Simulation summary

Task: estimate the PBEsol result for Ba2FeIr4Ge3 (P-4m2).
Answer: net magnetization 0.4 μB per atom

Task: estimate the PBEsol result for VAg₈ (No. 139) (antiferromagnetic order between adjacent (101) planes).
Answer: net magnetization 0.0 μB per atom

Task: estimate the LDA result for W₃Co₄Ag (No. 156).
Answer: net magnetization 0.4 μB per atom

Q: What does PBEsol+SOC give for Co5CuAl4 (P4/mmm) (at 10 GPa)?
A: The net magnetization is 0.0 μB per atom.